DFT results

gaseous Pt(CO)3(NMe3)⁻ (doublet, in loosely held pieces, anion of: tricarbonyl(trimethylamine)platinum) was studied in ωB97X-D3(BJ), where its zero-point energy EZP equals 3.923 eV.
Within HSE06, the complex formed by Cr at an interstitial site and a substitutional Ga dopant (Crᵢ–Ga_Si) in Si (net spin 4 μB at charge +1 and 5 μB at charge 0) (remark: such values missed their lab check) is found to have an energy released on relaxing charge state +1 from the equilibrium geometry of charge state 0 to its own of 0.07 eV, a Huang-Rhys parameter for charge state +1, from the relaxed geometry of charge state 0 of 3.4, an effective phonon energy at charge +1, +1/0 configuration coordinate of 20 meV, an energy released on relaxing charge state 0 from the equilibrium geometry of charge state +1 to its own of 0.07 eV, a Huang-Rhys parameter for charge state 0, from the relaxed geometry of charge state +1 of 3.6 and an effective phonon energy at charge 0, +1/0 configuration coordinate of 21 meV.